Calculated properties

SiH3(NMe2) adsorbed on bare β-Si3N4(10-10), coverage 0.76 per nm², intact
functional: r2SCAN+rVV10
remark: at best metastable, as a reacted form is lower in r2SCAN+rVV10
shortest bond from adsorbate N to surface Si: 1.87 Å
largest change in Si-N bond length on adsorption: 0.140 Å
largest change in C-N bond length on adsorption: 0.050 Å
largest change in Si-H bond length on adsorption: -0.012 Å

Me-amd adsorbed on Si-terminated NiSi2(111) precovered with 5.2 Cl per nm², 1.15 nm² cell, Me-amd: N,N'-dimethylacetamidinate
functional: rev-vdW-DF2
shortest bond from adsorbate N to surface Si: 1.84 Å
longest C-N bond length within the adsorbate: 1.48 Å
C-C bond length within the adsorbate: 1.50 Å